| crystal | system | functional | remark | Arrhenius activation energy of the surface reaction starting from the adsorbed state at 250 °C [eV] | log10 of the forward rate constant from the adsorbed state (s⁻¹) at 250 °C | log10 of the reverse rate constant in s⁻¹ at 250 °C | log10 of the reactive uptake coefficient at 250 °C |
|---|---|---|---|---|---|---|---|
| model native oxide of Cu: Cu2O(100), bridging OH coverage 5.6 per nm² | reaction O-H* + Mo(NMe2)4 → O-Mo(NMe2)3* + HNMe2 (Mo(NMe2)4 = tetrakis(dimethylamido)molybdenum), cell footprint 1.43 nm², gas pressure set to 10 Pa | transition-state theory on HSE06-D3(BJ)//r2SCAN+rVV10 | r2SCAN+rVV10 missed its lab check on sticking probabilities | 0.54 | 5.6 | 2.9 | -1.3 |